Computed values

NdNi2Bi2(100) slab [#129], no spin | r2SCAN | WF 3.95 eV
Ti2NbPd(103) slab [#123] | r2SCAN | WF 4.04 eV